First-principles data

r²SCAN gives InGaZnO₄ (space group R3m) doped with 1.4×10²¹ cm⁻³ Sb on 11.1% of the Zn sites (ordered uncharged dopants of point symmetry m, crystal with separate gallium and zinc layers, r2SCAN-optimized lattice of the undoped material, spin-orbit effects ignored) (remark: the same calculation in HSE06 missed its lab check; another form is close in energy, and other methods may prefer it) a Fermi level position above the VBM of 3.320 eV, a blue shift of the absorption edge of 1.584 eV, an electron optical mass of 0.517 m0 and an ωp (unscreened) of 1.91 eV.

binary-encounter-Bethe (BEB) theory on Hartree-Fock orbitals with an ωB97M-V threshold gives gaseous MoFCl2 (name: dichlorofluoromolybdenum) (remark: not checked against measurements) a total electron-impact ionization cross section at 10 eV of 0.0277 Å².

DD-PBE0 predicts that interstitial Cl in amorphous Ga2O3 (at a site where it rests at charge -1 as a chloride ion, with Cl bonded to Ga at 2.33 Å, Fermi level at the conduction band minimum, against ½Cl2) (remark: a learned potential made the glass; not checked against measurements; one site in one model; includes a lasting rearrangement of the glass) has an E_form, charge state -1 of -2.43 eV.

PBE0-D3(BJ) gives the gas-phase reaction Cu(nacnac)(NH3) → Cu(nacnac) + NH3 (nacnac: N,N'-dimethyl-2,4-pentanediiminato) (remark: this method missed its lab check) a molar reaction entropy Δ_rS_m at 298 K and 1 bar of 125 J/(mol K).

r²SCAN gives a Ga atom (bonded to 4 O; 3.08 Å from the defect) at interstitial H (charge +1; as a hydroxyl; nearest metals Zn at 2.3 Å, Ga at 2.6 Å, In at 2.6 Å, In at 2.7 Å and Ga at 2.9 Å) in amorphous In-Ga-Zn oxide (In:Ga:Zn = 2:3:1) (remark: not checked against measurements; a learned potential made the glass; without the cell's charged background, about 0.2 eV higher per unit of positive charge; with the core hole its sign may differ) a ΔEB(Ga 1s, initial state) with respect to the pristine-film Ga average of 0.08 eV and a ΔEB(Ga 1s, initial state) with respect to the same site in the defect-free cell of 0.04 eV.

DLPNO-CCSD(T)/CBS//B3LYP-D4 plus ωB97M-V/SMD solvation predicts that the aqueous cleavage of the Si-O bond of Si(CH3)2(OH)-OH (a cluster model of a low-k organosilicate) by water (3 further explicit waters, in pure water, an alternative to the lowest path found, direct path with no adduct) (remark: this method missed its lab check) has a Gibbs energy of activation at 25 °C taken as the largest increase from the reactants or any preceding minimum of 146.2 kJ mol⁻¹.

r2SCAN with a full core hole gives an O atom (neighbours Ga at 1.83 Å (which has 4 O), Zn at 1.97 Å (4 O), In at 2.08 Å (4 O)) in amorphous In-Ga-Zn-O (In:Ga:Zn = 1:3:2) (defect-free quenched configuration #7, spectral broadening 1 eV, measured ZnO peak used as the energy calibration standard) (remark: not checked against measurements; a learned potential made the glass) a maximum cross-section σ_max of the 1st of 3 O K-edge absorption peaks of 0.84 Mb, an O K-edge absorption cross section at the 2nd of 3 peaks of 1.21 Mb and a peak absorption cross section σ_peak at the oxygen K edge (3rd peak out of 3) of 0.39 Mb.

r2SCAN ΔSCF gives an O atom (of a hydroxyl; neighbours Ga at 1.92 Å (which has 4 O), In at 2.14 Å (5 O); H at 1.007 Å; 1.01 Å from the defect) at interstitial H (charge -1; as a hydroxyl; nearest metals Ga at 2.3 Å, Ga at 2.5 Å, In at 2.5 Å, In at 3.2 Å and In at 3.2 Å) in amorphous In-Ga oxide (In:Ga = 1:1) (remark: a learned potential made the glass; metals trap two of the electrons, and in HSE06 such forms are almost never as stable as charge +1; includes a lasting rearrangement of the glass; without the cell's charged background, about 0.2 eV higher per unit of positive charge) an O 1s XPS binding energy shift vs. the mean over O atoms in the defect-free film of 0.83 eV.

HSE06 gives a Si atom (bonded to 1 H at 1.48 Å, 2 N at 1.73 to 1.75 Å and 1 Si at 2.41 Å; bonded to the added H; 0.2 Å into the amorphous Si3N4 from the interface) at interstitial H (charge -1; 0.8 Å into the Si from the interface) in a stack of (001)Si/Si₃N₄ structure (remark: one small model of the interface) a silicon partial atomic charge (IAO scheme, ground state) of 0.89 e.

r2SCAN on HSE06 geometries gives Cu on Hf's site in HfSiO4 (I41/amd) (charge 0, spin 3/2, about Cs symmetry, nucleus: Cu with 6 O at 1.98 to 2.18 Å, part of the defect and with the most spin) (remark: transition-metal guests' couplings missed their lab check; a lower, rearranged state exists; the ground state is unsure; the orbital term is left out, and may be large) an axial hyperfine parameter b of copper-63 (A∥ = a_iso + 2b) of 10.4 MHz.

binary-encounter-Bethe (BEB) theory on G0W0 levels//ωB97X-D3(BJ) predicts that gaseous Sn(NMe2) (name: (dimethylamido)tin) (remark: this method missed its lab check) has a σ_max (total electron-impact ionization) of 13.7 Å².

rev-vdW-DF2 predicts that the reaction CH3N(CH3)CH2CH2NCH3* → CH3N(CH3)CH2CHNCH3* + H* on Al-terminated NiAl(100) (remark: this method missed its lab check) has a forward activation barrier from the adsorbed reactant of 0.88 eV.

r2SCAN+rVV10 predicts that the band of the bend of SeH bonded to Hf (mixed with the torsion of OH bonded to Si; one mode per cell) at the reacting site after the step O-HfCl3* + H2Se → O-HfCl2(SeH)* + HCl (earlier: HfCl4 binds at O-H and loses Cl as HCl) on α-cristobalite SiO₂(101) surface with 4.9 single silanol groups per nm² (cell area 1.6 nm²) (remark: such values missed their lab check in r2SCAN+rVV10; the product may have lower forms; less sure, as it couples to atoms that were held) has a ν̃_harm of 563 cm^-1 and a vibrational wavenumber in the harmonic approximation with hydrogen exchanged for deuterium of 400 cm^-1.

PBEsol gives the W–vacancy pair moving on the Ta sublattice in θ-TaN (P6̄m2) (path: the lowest for long-range travel along one line) (remark: a rival form or path lies close; not checked against measurements) a lowest eigenvalue of the saddle-point elastic dipole tensor relative to the orientation-averaged ground state (positive for lattice expansion) of -2.5 eV, a ΔP2 (ΔP1 ≤ ΔP2 ≤ ΔP3), principal values of the saddle-point elastic dipole minus the orientation-averaged ground-state dipole, positive = expansive of 8.3 eV and a highest principal value of the activation elastic dipole tensor (saddle point minus orientation-averaged ground state, positive for expansion) of 15.3 eV.

DD-PBE0 on HSE06 geometries gives Al on Zr's site next to a vacancy of O in HfZrO4 (Pc) (polar orthorhombic phase, Hf and Zr in alternate (001) planes, charge 0, spin 1/2, on the O site with 2 Hf and 2 Zr at a mean 2.19 Å, about C1 symmetry, nucleus: Hf with 6 O at 2.03 to 2.23 Å, 3.52 Å from the atom with the most spin) (remark: hardly checked against measurements for such a metal; the isotropic part lacks core polarization) a ¹⁷⁷Hf Fermi contact hyperfine interaction of 83.8 MHz and a ¹⁷⁷Hf anisotropic hyperfine parameter b (A∥ = a + 2b) of 10.3 MHz.

PBEsol on HSE06 geometries predicts that Al on Hf's site next to Sc on Hf's site in monoclinic HfO2 (P21/c) (charge -1, spin 1/2, about C1 symmetry) (remark: this charge is never the stable one) has a total aluminum spin population of 0.00 electrons, a total hafnium spin population of -0.01 electrons, a total oxygen spin population of 1.01 electrons and a total scandium spin population of 0.01 electrons.

LAK ΔSCF on r2SCAN geometries predicts that an N atom (bonded to 1 C at 1.39 Å, 2 Ti at 1.99 to 2.27 Å and 1 Ta at 2.21 Å; bonded to the added C; 1.4 Å outside the electrode's outer plane) at C on O's site (in the electrode's outer plane) in a stack of amorphous Ta₂O₅ sandwiched between TiN(001) electrodes with 5.2 additional O atoms/nm² (remark: atoms' shifts narrowly missed their lab check; one small model of the interface; includes a wider rearrangement of the stack; atoms move off their sites) has a N 1s XPS peak position in binding energy (EF = 0, calibrated to one measured peak) of 397.16 eV and a ΔBE of N 1s (reference: mean line inside the electrode, defect absent) of -0.05 eV.

PBEsol on rescaled r2SCAN geometries gives a free-standing 1.02 nm diameter [100] nanowire of Al3Ti (I4/mmm) (D022 structure, 20 atoms per repeat, as Al15Ti5, 300 K, current along the wire) (remark: not checked against measurements; functionals differ widely on its moments) a ballistic Landauer conductance at μ − EF = -0.2 eV of 5.24 G₀, a ballistic Landauer conductance at μ − EF = -0.1 eV of 5.55 G₀, a ballistic Landauer conductance at μ − EF = +0.1 eV of 4.84 G₀ and a ballistic Landauer conductance at μ − EF = +0.2 eV of 4.13 G₀.

r2SCAN on HSE06 geometries gives Si at the Zr position complexed with Hf at the Zr position (SiZr–HfZr) in monoclinic ZrO₂ (charge -1, spin 1/2, about C1 symmetry, nucleus: Si with 3 O at 1.66 to 1.69 Å, part of the defect and with the most spin) (remark: the isotropic part lacks core polarization) an isotropic HFCC of ²⁹Si of -1625 MHz and an axial spin-dipolar term b of the ²⁹Si A-tensor (A∥ = a_iso + 2b) of -59.7 MHz.

rev-vdW-DF2 predicts that Al(C₂H₅)₃/RuAl(100) (Al termination, CO precoverage 7.4 nm⁻²) (surface cell area 1.07 nm²) (remark: the layer rearranges into a lower form than its reference) has a net Bader charge of the adsorbate of 0.01 e, a work-function difference between the surface with and without the adsorbate of 0.16 eV and a highest harmonic vibrational frequency of the adsorbate of 3015 cm^-1.

G0W0@ωB97X-D3(BJ)//ωB97X-D3(BJ) gives gaseous SiMe2(NHMe) (name: dimethyl(methylamido)silicon) (remark: not checked against measurements) a negative of the energy of occupied level 13 relative to vacuum, counted from the highest, degenerate levels grouped of 21.7 eV, a negative of the energy of occupied level 14 relative to vacuum, counted from the highest, degenerate levels grouped of 22.1 eV, a negative of the energy of occupied level 15 relative to vacuum, counted from the highest, degenerate levels grouped of 22.6 eV and a negative of the energy of occupied level 16 relative to vacuum, counted from the highest, degenerate levels grouped of 27.2 eV.

r2SCAN+rVV10 gives the reaction Sn* + 4 F* + 3 HNMe2(g) → Sn vacancy + SnF(NMe2)3(g) + 3 HF(g) at a top Sn atom (originally bonded to 5 O and 1 F) on fluorine-terminated rutile SnO₂(110) at 9.3 F nm⁻² (1.29 nm² surface cell) (remark: this method missed its lab check on which materials etch; sensitive to the slab's thickness) a net reaction energy per atom removed of 7.53 eV.

HISS predicts that an N dangling bond backed by two Al and one Ga, with the N replaced by S, near the SiO₂/polar Al₀.₂₅Ga₀.₇₅N interfaces (in the Al₀.₂₅Ga₀.₇₅N, 1.0 Å away from interface 2 with SiO₂, nitrogen face (0001̄)) (remark: one site in one model; shallow levels aren't counted; the defect moves or rebonds away from this site) has a stable charge state at the VBM of Al₀.₂₅Ga₀.₇₅N of 2 e and a stable charge state at the CBM of Al₀.₂₅Ga₀.₇₅N of 0.00 e.

r2SCAN-D4/SMD//B3LYP-D4 predicts that the reaction HF + Si(OH)₃(PH₂) → SiF(OH)₃ + PH₃ in aqueous solution (non-ionized species at 1 mol·L⁻¹ in pure water, solvent not modeled explicitly) (remark: checked against only a few measurements; the continuum hydrates HF too weakly) has a Gibbs free energy change for the reaction at 25 °C of -130.3 kJ mol⁻¹.

optB88-vdW//rev-vdW-DF2 predicts that the reaction 2 MoOCl4(g) + 2 SiH3CH3(g) → MoSi2(s) + MoO2Cl2(g) + 3 Cl2(g) + 3 H2(g) + 2 CH3(g) (remark: this method missed its lab check, putting depositions too far uphill) has a reaction energy (electronic) of 9.45 eV, a Gibbs reaction energy at 200 °C, all gases at 1 bar each of 6.13 eV, a Gibbs reaction energy at 300 °C, all gases at 1 bar each of 5.52 eV and a Gibbs reaction energy at 400 °C, all gases at 1 bar each of 4.91 eV.

HSE06 gives C on O's site with added H near the interface of amorphous Al2O3 on amorphous InGaZnO4 (0.1 Å into the amorphous InGaZnO4 from interface 2) (remark: one site in one model; a metastable level; the glass itself may hold the carrier; its depth differs with its charge; this method missed its lab check) a defect level (0/-1) above EV of a-InGaZnO₄ of 2.38 eV.

HSE06 on r2SCAN+rVV10 geometries gives α-PbO2-type TiO2 with 1 Y for Ti and 1 Cl for O in 16 formula units (lowest arrangement found, stress-free, space group P1) (remark: not checked against measurements; the α-PbO2-type cell is partly reconstructed; the α-PbO2-type cell's phonons weren't tested) a computed VBM–CBM gap of 4.2 eV.

rev-vdW-DF2 predicts that the reaction SiHCl3* → SiCl3* + H* on Si-terminated C54-TiSi2(111) precovered with 10.3 Cl per nm² (1.36 nm² cell) (remark: this method missed its lab check on clean surfaces' barriers; the layer has a lower arrangement that the search missed; the barrier may be too high, as the path starts above the reactants' lowest state; the surface itself rearranges; counts from the reactant's rearranged layer; the top may be too high, as its layer is in a higher form than the reactant's; may include a further rebuilding of the surface; a lower path, on which other bonds change too, may exist; the clean surface's value is doubtful) has a change in transition-state energy from the clean surface, with both energies relative to the gas of 2.04 eV.

r²SCAN predicts that a free-standing 0.71 nm thick (111) film of Ag (Fm3̄m) (slab of 3 atomic layers, ordered N adlayer (6.9 atoms/nm²) on the top surface) (remark: magnetic here, unlike the bulk, perhaps spuriously; the adsorbed layer is unstable against desorbing as molecules) has a density of states at the Fermi energy per conductor atom of 0.310 states/(eV atom).

rev-vdW-DF2 gives inward diffusion of P at the Si-terminated Mo3Si(110) surface (1.5 P atoms/nm², from its most stable site on the surface to that up to 2.15 Å deep) (remark: not checked against measurements; the saddle leads to a state with a displaced host atom) an overall energy barrier without zero-point correction of 2.96 eV, a zero-point vibrational energy (ZPVE) correction to the barrier height of 0 eV and an attempt frequency at 300 °C of 1.6e+12 s⁻¹.

HISS predicts that H interstitial in amorphous In-Al-Zn-O (In:Al:Zn = 3:1:2) (154-atom supercell, sample 6) (remark: a learned potential made the glass; the activation energy is too high, to judge by measurements on In-Ga-Zn oxides) has a percolation barrier for migration, referenced to the deepest site, charge +1 of 1.22 eV.

HSE06 gives the As vacancy complexed with a Ga antisite on the As site (VAs–GaAs) in zinc-blende GaAs (F4̄3m) (N↑ − N↓ equivalent to 1 μB at q = -2 and 0 μB at q = -3, higher-lying local minimum at q = -2) (remark: one charge is never the lowest (negative U); the same atoms are lower as another defect) an ε(3-/2-) − Ev of 0.98 eV and an Ec − ε(3-/2-) of 0.37 eV.